Simulation summary

Q: What does r2SCAN give for substitutional Ni at a Si site of the coincidence interface joining Si-terminated NiSi2(111) to N-terminated TiN(111) (most stable site, one antisite atom per 0.88 nm², matched at 7:12 surface cells, rotated by 10.9°, TiN strained by -2.8% and -2.8%) (remark: an idealized interface, with no sites tried inside the TiN)?
A: The nearest-neighbour Ni-Si distance of the antisite atom is 2.25 Å, the nearest-neighbour Ni-Ni distance of the antisite atom is 2.35 Å, the nearest-neighbour Ni-N distance of the antisite atom is 3.10 Å, the q_Bader(Ni antisite) is -0.29 e and the Voronoi polyhedron volume, Ni antisite is 12.9 Å3.